Calculated properties

C<sub>24</sub>H<sub>30</sub>Cl<sub>2</sub>N<sub>2</sub>O<sub>6</sub> (space group P-1, #2) by r2SCAN+rVV10 -> calculated band gap E<sub>g</sub> 3.9 eV
OsBr<sub>6</sub>Cl<sub>2</sub> (space group P2<sub>1</sub>/c, #14) by r2SCAN+rVV10 -> average electron effective mass 2.20 m_e
RuCuZn (space group P4/nmm, #129) by r2SCAN -> colour parameter L* 84, color coordinate a* 0.00, CIE b* 3, chroma in the CIE L*a*b* colour space 3
Mg<sub>2</sub>AgSn (space group P4/mmm, #123) by r2SCAN -> Ag 4d electron count per atom (filled states) 9.8, occupied Ag 4d band center relative to the Fermi level -5.36 eV, Sn 5s electron count per atom (filled states) 1.8, occupied Sn 5s band center relative to the Fermi level -7.55 eV, Sn 5p electron count per atom (filled states) 3.9, occupied Sn 5p band center relative to the Fermi level -2.91 eV